AgCuCr4Se8 (F-43m) was studied in DFT-r2SCAN, where its logarithmic volume derivative of the magnetic moment equals 0.60 and its bulk modulus −V(∂P/∂V) equals 75.5 GPa.
monoclinic Ba6PS2I3 (C2/m) was studied in r2SCAN+rVV10, where its elastic shear modulus equals 17.6 GPa, its Young's modulus E equals 45.1 GPa, its lateral contraction ratio ν equals 0.28, its density equals 4.80 g cm⁻³, its bulk modulus −V(∂P/∂V) equals 33.9 GPa and its universal anisotropy index (5G_V/GR + KV/KR − 6) equals 2.3.